DFT results

At the PBE level, HfGeZrTiO8 (P2) (remark: doubtful: the cell and its end members may not have kept one structure) shows an energy of mixing from Hf2ZrTiO8 and Ge2ZrTiO8 in the P2 structure of 5.956 meV/atom.